Simulation summary

At the GGA-PBEsol level, MnTa3B4 in Pmm2, no. 25 shows a formation energy of -0.72 eV/atom.